anatase TiO2 (I41/amd) with Ta on 1.56% of the Ti sites (4.6×10²⁰ cm⁻³), periodic array of neutral dopants, at the undoped r2SCAN lattice, no spin-orbit coupling by TASK on r2SCAN geometries (remark: not checked against measurements) → rigid-band Fermi level above the CBM of the pristine host at the same electron density 0.202 eV, rigid-band density of states at the Fermi level of the undoped host at the same electron concentration 3.8e+21 per eV per cm³
aluminum-doped ZnSe (F-43m) with a dopant concentration of 3.4×10²⁰ atoms/cm³ (1.56% of the zinc replaced), neutral dopants arranged periodically, fixed undoped r2SCAN cell, without spin-orbit interaction by LAK on r2SCAN geometries (remark: not checked against measurements) → E$_{F}$ relative to the CB edge 0.795 eV
AlAs (F-43m) with 6.25% of the As atoms replaced by Se (1.4×10²¹ cm⁻³), neutral dopants arranged periodically, fixed undoped r2SCAN cell, without spin-orbit interaction by LAK on r2SCAN geometries (remark: not checked against measurements) → E$_{F}$ relative to the CB edge 0.434 eV
BAs (F-43m) with 6.25% of the B atoms replaced by Sn (2.3×10²¹ cm⁻³), neutral dopants arranged periodically, fixed undoped r2SCAN cell, without spin-orbit interaction by LAK on r2SCAN geometries (remark: not checked against measurements; the Fermi level is uncertain) → E$_{F}$ relative to the CB edge 0.432 eV
wurtzite CdSe (P63mc) with Br on 2.78% of the Se sites (4.9×10²⁰ cm⁻³), periodic array of neutral dopants, at the undoped r2SCAN+rVV10 lattice, no spin-orbit coupling by HSE06 on r2SCAN geometries (remark: not checked against measurements) → rigid-band Fermi level above the CBM of the pristine host at the same electron density 1.107 eV, rigid-band density of states at the Fermi level of the undoped host at the same electron concentration 1e+21 per eV per cm³
BAs (F-43m) with 3.12% of the B atoms replaced by Si (1.1×10²¹ cm⁻³), neutral dopants arranged periodically, fixed undoped r2SCAN cell, without spin-orbit interaction by TASK on r2SCAN geometries (remark: not checked against measurements) → Fermi level position above the CBM (pristine host, same electron density, compensating jellium) 0.313 eV
selenium-doped GaP (F-43m) with a dopant concentration of 7.7×10²⁰ atoms/cm³ (3.12% of the phosphorus replaced), neutral dopants arranged periodically, fixed undoped r2SCAN cell, without spin-orbit interaction by LAK on r2SCAN geometries (remark: not checked against measurements) → rigid-band Fermi level above the CBM of the pristine host at the same electron density 0.212 eV, rigid-band density of states at the Fermi level of the undoped host at the same electron concentration 5.9e+21 per eV per cm³
rutile GeO$_{2}$ (P42/mnm) doped with Cl on 2.08% of the O sites (1.5×10²¹ cm⁻³), neutral dopants arranged periodically, fixed undoped r2SCAN cell, without spin-orbit interaction by HSE06 on r2SCAN geometries (remark: not checked against measurements) → E$_{F}$ relative to the CB edge 1.318 eV
anatase TiO2 (I41/amd) with W on 3.12% of the Ti sites (9.1×10²⁰ cm⁻³), periodic array of neutral dopants, at the undoped r2SCAN lattice, no spin-orbit coupling by LAK on r2SCAN geometries (remark: not checked against measurements) → rigid-band Fermi level above the CBM of the pristine host at the same electron density 0.437 eV, rigid-band density of states at the Fermi level of the undoped host at the same electron concentration 8.8e+21 per eV per cm³
MgZnO$_{2}$, Pmc2₁ phase, with 6.25% of Mg replaced by Hf (1.3 × 10^21 cm^-3), ordered alloy supercell, periodic charge-neutral doping, pristine r2SCAN lattice constants, SOC not included by DFT (r2SCAN) (remark: not checked against measurements) → E$_{F}$ relative to the CB edge 1.524 eV
InAlP2 (P-4m2) with Te on 3.12% of the P sites (6.8×10²⁰ cm⁻³), ordered alloy, periodic array of neutral dopants, at the undoped r2SCAN lattice, no spin-orbit coupling by DFT (r2SCAN) (remark: not checked against measurements; the sampled k-points may miss some valleys) → Fermi level position above the CBM (pristine host, same electron density, compensating jellium) 0.267 eV
Sn-substituted InN (P63mc, In-site dopant fraction 2.78%, dopant density 8.9×10²⁰ cm⁻³), neutral dopants arranged periodically, fixed undoped r2SCAN cell, without spin-orbit interaction by TASK on r2SCAN geometries (remark: not checked against measurements) → rigid-band Fermi level above the CBM of the pristine host at the same electron density 1.530 eV, rigid-band density of states at the Fermi level of the undoped host at the same electron concentration 1.5e+21 per eV per cm³
MgZnO2 (Pmc21) with In on 6.25% of the Mg sites (1.3×10²¹ cm⁻³), ordered alloy, periodic array of neutral dopants, at the undoped r2SCAN lattice, no spin-orbit coupling by LAK on r2SCAN geometries (remark: not checked against measurements) → rigid-band Fermi level above the CBM of the pristine host at the same electron density 1.084 eV, rigid-band density of states at the Fermi level of the undoped host at the same electron concentration 2.3e+21 per eV per cm³
Ge-substituted ZnO (P63mc, Zn-site dopant fraction 2.08%, dopant density 8.8×10²⁰ cm⁻³), neutral impurities periodically arranged on sites of 3m symmetry, undoped crystal's r2SCAN cell dimensions, no spin-orbit interaction by HSE06 on r2SCAN geometries (remark: not checked against measurements; the Fermi level is uncertain) → E$_{F}$ relative to the CB edge 1.512 eV
R3m-phase InGaZnO$_{4}$ doped on the Zn site at Ti/(Ti + Zn) = 25 at.% (3.1×10²¹ Ti atoms/cm³), Ga and Zn ordered into separate layers, periodic C$_{1h}$ impurity centers in the neutral charge state, lattice vectors from r2SCAN before doping, SOC off by HSE06 on r2SCAN geometries (remark: not checked against measurements; another form is close in energy, and other methods may prefer it) → Fermi level position above the CBM (pristine host, same electron density, compensating jellium) 2.116 eV
silicon-doped AlAs (F-43m) with a dopant concentration of 6.8×10²⁰ atoms/cm³ (3.12% of the aluminum replaced), neutral dopants arranged periodically, fixed undoped r2SCAN cell, without spin-orbit interaction by DFT (r2SCAN) (remark: not checked against measurements) → Fermi level position above the CBM (pristine host, same electron density, compensating jellium) 0.330 eV
V-doped ZnO (P63mc, 2.78% of Zn sites substituted, 1.2×10²¹ cm⁻³), neutral dopants arranged periodically, fixed undoped r2SCAN cell, without spin-orbit interaction by LAK on r2SCAN geometries (remark: not checked against measurements) → rigid-band Fermi level above the CBM of the pristine host at the same electron density 1.181 eV, rigid-band density of states at the Fermi level of the undoped host at the same electron concentration 2e+21 per eV per cm³
cubic ZnS (F-43m) with Cl on 3.12% of the S sites (8.0×10²⁰ cm⁻³), periodic array of neutral dopants, at the undoped r2SCAN lattice, no spin-orbit coupling by DFT (r2SCAN) (remark: not checked against measurements) → rigid-band Fermi level above the CBM of the pristine host at the same electron density 1.010 eV, rigid-band density of states at the Fermi level of the undoped host at the same electron concentration 2.2e+21 per eV per cm³
Se-doped 3C-SiC (F-43m) with 3.12% of the C sites substituted (1.5×10²¹ cm⁻³), neutral dopants arranged periodically, fixed undoped r2SCAN cell, without spin-orbit interaction by HSE06 on r2SCAN geometries (remark: not checked against measurements) → Fermi level position above the CBM (pristine host, same electron density, compensating jellium) 1.010 eV
AlSb (F-43m) with 6.25% of the Sb atoms replaced by Te (1.1×10²¹ cm⁻³), non-SOC calculation, ordered array of charge-neutral dopants, undoped r2SCAN+rVV10 cell parameters by HSE06 on r2SCAN geometries (remark: not checked against measurements; the sampled k-points may miss some valleys) → Fermi level position above the CBM (pristine host, same electron density, compensating jellium) 0.287 eV
silicon-doped GaP (F-43m) with a dopant concentration of 3.9×10²⁰ atoms/cm³ (1.56% of the gallium replaced), neutral dopants arranged periodically, fixed undoped r2SCAN cell, without spin-orbit interaction by LAK on r2SCAN geometries (remark: not checked against measurements; the sampled k-points may miss some valleys) → Fermi level position above the CBM (pristine host, same electron density, compensating jellium) 0.138 eV